Simulation summary

| Formula | Space group | Method | Modulus of rigidity [GPa] | Tensile modulus [GPa] |
|---|---|---|---|---|
| CaSb₂S₄ | Pnma | r2SCAN+rVV10 | 13 | 33 |
| Mg₄NiO₅ | I4/mmm | r2SCAN+U | 128 | 309 |
| NaLiBrCl | R3m | r2SCAN | 15 | 38 |
| Mg2TiTaO6 | P1 | r2SCAN+U | 81 | 209 |